{"compound": "wolframite NiWO₄", "system": "(010) plane strained biaxially by +2%", "method": "LDA+U", "total magnetic moment per atom [μB per atom]": 0.33}
{"compound": "monoclinic MnNiV₂O₇", "space_group": "C2", "system": "uniaxially strained by -3% along [001]", "method": "r2SCAN+rVV10", "remark": "not the ground state", "total magnetic moment per atom [μB per atom]": 0.64}
{"compound": "trigonal Ti₂TaV₃C₄", "space_group": "P3̄m1", "system": "external pressure of 4 GPa", "method": "DFT-HSE06", "total magnetic moment per atom [μB per atom]": 0.25}
{"compound": "orthorhombic Ag₃Co₅", "space_group": "Pmm2", "method": "DFT-PBEsol", "total magnetic moment per atom [μB per atom]": 1.05}
{"compound": "tetragonal CdMnSi", "space_group": "P4/nmm", "method": "DFT-HSE06", "total magnetic moment per atom [μB per atom]": 0.00}
{"compound": "monoclinic Fe₆Al₂GaB₆", "space_group": "C2/m", "method": "DFT-PBEsol", "total magnetic moment per atom [μB per atom]": 0.49}
{"compound": "orthorhombic CaVSe₃", "space_group": "Pnma", "method": "HSEsol", "total magnetic moment per atom [μB per atom]": 0.20}
{"compound": "hexagonal La₃VSb₅", "space_group": "P6₃/mcm", "method": "DFT-r2SCAN", "total magnetic moment per atom [μB per atom]": 0.21}
{"compound": "K2RuF6", "space_group": "P-3m1", "method": "PBEsol+SOC", "total magnetic moment per atom [μB per atom]": 0.22}
{"compound": "TaFe2B", "space_group": "Cmcm", "method": "DFT (LDA)", "total magnetic moment per atom [μB per atom]": 0.62}
{"compound": "trigonal Ba₂MnO₃", "space_group": "P3̄m1", "method": "rMS-RPBEl", "total magnetic moment per atom [μB per atom]": 0.83}
{"compound": "rhombohedral OsF₆", "space_group": "R3̄", "method": "vdW-DF2", "total magnetic moment per atom [μB per atom]": 0.29}
{"compound": "monoclinic Cu₂MnSiSSe₃", "space_group": "Cm", "method": "mBJ", "total magnetic moment per atom [μB per atom]": 0.62}
{"compound": "cubic VGaF₃", "space_group": "Pm3̄m", "system": "+2% (001) biaxial strain, out-of-plane dimension fixed", "method": "DFT-HSE06", "total magnetic moment per atom [μB per atom]": 0.00}
{"compound": "orthorhombic VGeO₄", "space_group": "Pmmm", "method": "DFT-HSE06", "total magnetic moment per atom [μB per atom]": 0.17}
{"compound": "tetragonal La₂FeGaC", "space_group": "P4/mmm", "system": "at the lattice parameters of Sc₂FeGaC", "method": "DFT-HSE06", "total magnetic moment per atom [μB per atom]": 0.30}